Calculated properties

We ran PET-OMat-S+D3(BJ) (machine-learned potential) on RbLiSe (P4/nmm, tetragonal) (uniaxially strained by +1.2% along [100]) and found that its lowest optical-branch frequency at the BZ center (negative for an imaginary mode) is 70.49 cm-1.